DFT results

formula, space group, method, theoretical bandgap [eV]
tetragonal Ga2 S2 Te1, "I41md, No. 109", PBE0, 3.73
tetragonal Ag1 Cu1 Ni1 Sn1 Te4, "I-4, No. 82", HSE06 hybrid DFT, 0.00